ScReOs2B2 (P-62m) | r²SCAN | computed band-gap energy 0.00 eV